ωB97X-D3(BJ) run on gas-phase reaction HfCpCl3 + SiH(NH2)3 → HfHCl3 + Si(NH2)3(cyclo[CHCHCHCHCH]), second reactant: a molecular model of a hydride on nitride; surface modeled: silicon nitride finished: Hf-H distance (new bond, first product) = 1.83 angstrom, MBO of the newly formed Hf–H bond in product 1 = 0.98, Hirshfeld stockholder charge on the first product's hafnium atom = 0.66 e, r(Si–C) for the bond formed in the second product = 1.91 angstrom, MBO of the newly formed Si–C bond in product 2 = 0.92, Hirshfeld charge of the silicon atom in the second product = 0.45 e
ωB97X-D3(BJ) run on gas-phase formation of HfHCl3 and SiCl(CH3)3 from HfCl4 and SiH(CH3)3 via ligand exchange finished: Hf-H distance (new bond, first product) = 1.83 angstrom, MBO of the newly formed Hf–H bond in product 1 = 0.98, Hirshfeld stockholder charge on the first product's hafnium atom = 0.66 e, r(Si–Cl) for the bond formed in the second product = 2.08 angstrom, MBO of the newly formed Si–Cl bond in product 2 = 1.09, Hirshfeld charge of the silicon atom in the second product = 0.39 e
ωB97X-D3(BJ) run on gaseous HfH2⁺, doublet, cation of: hafnium dihydride finished: center–ligand internuclear distance R(Hf–H) = 1.786 angstrom, H-Hf-H bond angle = 104 deg